Simulation summary

V6RhNi in Pm-3, No. 200 was studied in GGA-PBEsol, where its formation energy from the elements equals -0.25 eV per atom.
Ni12ZnSb3 in P4/mmm, No. 123 was studied in GGA-PBEsol, where its second-order elastic constant C33 equals 264.2 GPa, its second-order elastic constant C44 equals 104.4 GPa and its Poisson's ratio from the Hill-averaged bulk and shear moduli equals 0.314.
MgAg2Cu(110) in Fm-3m, No. 225 (4.4 Å slab) was studied in HSE12s (remark: doubtful: it includes the strain energy of another functional's geometry), where its E_surf equals 0.86 J/m2.
La5P4S(100) in I4/mmm, No. 139 (8.4 Å slab) was studied in GGA-PBEsol, where its E_surf equals 1.27 J/m2.
A freestanding sheet of WReS3Se in Cm, No. 8 (1 monolayer) was studied in HSE06+D3(BJ) (remark: doubtful), where its electron work function equals 4.08 eV.
A Bi dopant on a Ge site in BaZrGeO5 in C2/c, No. 15 (sublattice concentration 1/4) was studied in HSE, where its substitution energy E_sub equals 4.04 eV.
A (100)-cut slab of Pt4Ni5 (around 8 Å thick, {110} surface in the parent cubic setting) was studied in r²SCAN, where its net spin moment equals 0.65 μB per atom.
Within HSE, the (100) surface of Mo2RuTe4 in P-1 (13.8 Å film) is found to have a VBM depth below vacuum of 4.87 eV.
Within GGA-PBEsol, CoPt(11-20) in R3m, No. 160 (4.0 Å slab) is found to have an E_surf of 2.42 J/m2.
Nb5Pt3O in P6_3/mcm, No. 193 was studied in DFT-LDA, where its electronic density of states near the Fermi level (within about 0.4 eV) equals 0.756 states/eV per atom.
Zr2TiGeO8 in Imm2, No. 44 was studied in r²SCAN, where its unit-cell edge length a equals 6.618 Å, its lattice parameter b equals 6.640 Å and its unit-cell edge length c equals 6.201 Å.
CaMgAgAu4 in I-4m2, No. 119 was studied in PET-OMAD-S (machine-learned potential), where its second-order elastic constant C44 equals 19.79 GPa, its ω_max(Γ) of the simulation cell equals 294.4 cm^-1, its E_mix (ref. CaMgAg5 and CaMgAu5, both I-4m2) equals -34.26 meV per atom, its Poisson's ratio from the Hill-averaged bulk and shear moduli equals 0.361, its isotropic aggregate VP equals 3.331 km s⁻¹ and its S-wave velocity of the polycrystalline material equals 1.552 km s⁻¹.
InAl2NP2(100) in I-4m2, No. 119 (3.7 Å slab) was studied in GGA-PBEsol, where its theoretical energy band gap equals 0.93 eV.
Within HISS, IrPt3 in Pm-3m, No. 221 is found to have an electronic density of states near the Fermi level (within about 0.4 eV) of 0.910 states/eV per atom.
Pt5Ge2(110) in C2/c, No. 15 (9.9 Å slab) was studied in HSE, where its theoretical energy band gap equals 0.00 eV.
HfTe2Cl2(110) in C2/m, No. 12 (10.7 Å slab) was studied in WC, where its electron work function equals 5.03 eV.
Within N12, a P dopant on an O site (site 3 of 3) in copper titanate in P-1, No. 2 (sublattice concentration 1/18) is found to have a total magnetization of the cell of 1 μB and a maximum local spin moment of 0.285 μB.
Within SevenNet-0 (machine-learned potential), Ag2ZnSiO4 in Pc, No. 7 is found to have a formation energy from the elements of -1.45 eV per atom.
A Li dopant on an Al site (site 4 of 4) in Mo3Al8 in C2/m, No. 12 (sublattice concentration 1/24) was studied in optB88-vdW, where its electronic density of states near the Fermi level (within about 0.4 eV) equals 0.323 states/eV per atom.
Within HSE06+D3(BJ), a S dopant on a Se site in AgSe2NbO7 in Cmcm, No. 63 (sublattice concentration 1/8) is found to have a substitution energy E_sub of -1.11 eV.
Cl substituting for S (site 2 of 3) in Pb8S7Se in Cmmm (1 in 14) was studied in MACE-MPA-0 (machine-learned potential), where its substitution energy E_sub equals -0.65 eV.
A Hf dopant on a Sr site (8-fold site) in monoclinic strontium orthosilicate (sublattice concentration 1/8) was studied in HSE, where its theoretical largest gap near EF equals 4.747 eV, its theoretical HOMO-LUMO energy gap ΔEHL equals 1.089 eV and its total magnetization of the cell equals 2 μB.
TaMoS3Se in Pmc2_1, No. 26 was studied in DFT-LDA (remark: doubtful: it includes the strain energy of another functional's geometry), where its formation energy from the elements equals -1.05 eV per atom.
Within r2SCAN+SOC, a Pb dopant on an In site (9-fold site) in CoAuIn3 in P3m1, No. 156 (sublattice concentration 1/18) (remark: doubtful: it includes the strain energy of another functional's geometry) is found to have a substitution energy E_sub of 0.95 eV.
Within GGA-PBEsol, a neutral Hf vacancy in La2HfZrO7 in Imma (44-atom cell) is found to have a total magnetization of the cell of 4 μB and a maximum local spin moment of 0.487 μB.
Within HSE, a Te dopant on a P site (site 3 of 8) in ordered In0.125Ga0.875P in R3m, No. 160 (sublattice concentration 1/24) is found to have a theoretical largest gap near EF of 2.021 eV and a theoretical HOMO-LUMO energy gap ΔEHL of 0.000 eV.
Within r2SCAN+SOC, CuIn2PSe2 in I-4m2 is found to have a mean atomic volume of 25.0 Å^3/atom.
RaS2 in C2/c was studied in HSE12s, where its theoretical energy band gap equals 2.78 eV.
AgCuAl2Te4 in I-42m, No. 121 was studied in HSE, where its theoretical energy band gap equals 1.48 eV.
Within vdW-DF3-opt1, PdAu3Cu2In3(10-10) in P-62m, No. 189 (6.6 Å slab) is found to have an electron work function of 4.90 eV.
Within GGA-PBEsol, Ni2AuCuSn4(10-10) in P-3m1, No. 164 (7.0 Å slab) is found to have an electron work function of 4.25 eV.
The (110) surface of Nb2WMo in Fm-3m (4.5 Å film) was studied in GGA-PBEsol, where its E_surf equals 2.95 J/m2.